Simulation summary

transition-state theory on rev-vdW-DF2//r2SCAN+rVV10 gives dichlorobis(cyclopentadienyl)hafnium adsorbed on a full inhibitor layer of acetic acid (bound by AcOH → C2H3O2* + ½ H2; 7.6 per nm²), less one molecule per cell, on bare Ru(0001) (1.57 nm² cell, gas at 10 Pa) (remark: not checked against measurements; with estimated vibrations) a log10(equilibrium coverage) of the molecularly adsorbed species at 250 °C, as a fraction of sites and with reactions neglected of -10.8. rev-vdW-DF2 gives the bond scission of adsorbed C2H5 that gives CH3CH* and H* on iridium (111) a breaking C-H bond distance at the TS of 1.48 angstrom, a ν‡ (magnitude of the imaginary frequency, fixed slab) of 644 cm⁻¹, a Bader charge on the adsorbate in the transition state (net) of -0.06 e and a zero-point energy contribution to the forward activation barrier of -0.13 eV. HSE06-D3(BJ)//r2SCAN+rVV10 with a CCSD(T) cluster correction predicts that the etch step (*Si)3Si• + BCl3(g) → (*Si)3SiCl + BCl2(g) (the dangling bond taking Cl from BCl3) on H-covered Si(111) with one adatom bound to each topmost Si (supercell cross-section 1.15 nm²) (remark: not checked against measurements) has a reaction energy from separated reactants to separated products of 0.81 eV, an E(adsorbed products) − E(separated reactants) of 0.56 eV and a desorption energy of the gas-phase product of 0.26 eV. r2SCAN+rVV10 gives a vacuum-separated Hf0.5Zr0.5O2 (112) slab containing 3 cation planes and constructed from the tetragonal structure (space group P42/nmc) (hkl in the 3.6 × 3.6 × 5.2 Å cell setting, plane-by-plane Hf/Zr alternation, pristine surfaces, symmetry enforced) (remark: not checked against measurements; keeps its phase only while its symmetry is held) an in-plane surface stress τ in the direction of the 5.06 Å cell vector (positive in tension) of -3.24 N/m, a surface stress perpendicular to the 5.06 Å cell edge (tensile positive) of 4.40 N/m and a magnitude of the surface shear stress along the 5.06 Å cell edge of 0.01 N/m. r2SCAN+rVV10 gives one triplet O2 molecule in amorphous SiO2 of low density (at one cell's bottleneck, centred 3.41 Å from the nearest atom of the undisturbed glass, closest contact O to O 3.04 Å) (remark: not checked against measurements; the glass is a bond-switching model; the search can miss sites where the gas takes an electron or reacts; the top is approximate, as no saddle converged) an E_TS − E_gas for permeation (TS: highest point of the easiest path through the glass, gas: free-gas reference state) of -0.16 eV, a bottleneck energy of the easiest diffusion path through the glass, relative to the most stable site of 0.13 eV and a permeation-barrier zero-point correction ΔE_ZPE of 0.01 eV. r2SCAN+rVV10 predicts that one Ta atom on suspended single-layer 1H-MoTe2 containing one Mo vacancy (remark: this method missed its lab check) has an E_b at the lowest-energy site, relative to the free atom (positive = bound) of 12.31 eV, an energy at the penetration transition state, referenced to the free atom of -4.84 eV, a ΔE at the most stable site vs. bulk Ta of -4.00 eV, a relative energy of the pass-through transition state (zero: Ta atom in its bulk) of 3.47 eV, a ΔE at the most stable site, relative to an adatom on the defect-free sheet of -9.86 eV and a transition-state energy of through-layer migration, adatom on the pristine layer as reference of -2.39 eV. r2SCAN+rVV10 predicts that the etch step CH3Cl(g) → CH3 (on 2 Cu) + Cl (on 4 Cu) (CH3Cl breaking its C-Cl bond) on Cu(100) at zero adsorbate coverage (1.01 nm^2 surface supercell) has an interatomic Cl-C distance in the activated complex (bond cleaved by the reaction) of 2.29 angstrom and a ν_imag of the transition state (lower bound) of 396 cm⁻¹. r2SCAN + harmonic transition-state theory gives F(i) migration in cubic Mo in Im-3m (remark: not checked against measurements; most of the impurity would be trapped at vacancies, so a measured diffusivity would be lower) a common logarithm of the diffusion constant in m² s⁻¹ at 100 °C of -9.6, a common logarithm of the diffusion constant in m² s⁻¹ at 400 °C of -8.5, a common logarithm of the diffusion constant in m² s⁻¹ at 800 °C of -7.9, an apparent activation energy of the diffusion coefficient at 400 °C of 0.19 eV and a log10 of the diffusion pre-exponential factor D_0 (m²/s) at 400 °C of -7.0. CCSD(T)//ωB97X-D3(BJ) gives the gas-phase dissociative ionization e⁻ + TeH(NHMe) → TeH + NHMe⁺ (rearranged) + 2 e⁻ (remark: not checked against measurements) a thermochemical threshold E_th(0 K) of 7.86 eV. HSE06 predicts that Cl on C's site next to a vacancy of C in 4H-SiC in P63mc (4H polytype, charge +2, spin 1/2, on the quasi-cubic site of C and the quasi-cubic site of C, about C1 symmetry, nucleus: C with 4 Si at 1.88 to 2.01 Å, 4.62 Å from the atom with the most spin) has an isotropic ¹³C hyperfine coupling constant of 42.7 MHz, a ¹³C anisotropic hyperfine parameter b (A∥ = a + 2b) of 5.27 MHz, a net spin within the atom's Voronoi cell of 0.055 electrons, an integrated s spin density inside the atomic PAW sphere of 0.007 electrons and a p-projected spin magnetization within the atom's PAW sphere of 0.030 electrons. rev-vdW-DF2//r2SCAN+rVV10 predicts that the reaction O-H* + HfCl4 → O-HfCl3* + HCl at a full inhibitor layer of (dimethylamino)trimethylsilane (bound by SiMe3(NMe2) + H* → SiC3H9* + C2H7N; 3.0 per nm²) on m-ZrO2(-111) hydroxylated with 4.5 bridging OH nm⁻² (simulation cell cross-section 1.33 nm²) (remark: not checked against measurements; the separated products may be too high) has a reaction energy from the separated reactants to the separated products of 2.07 eV. RPBE gives the Σ17 (530)[001] STGB in CsCl-type RhAl (remark: not checked against measurements) a W_sep of 2.38 J m⁻².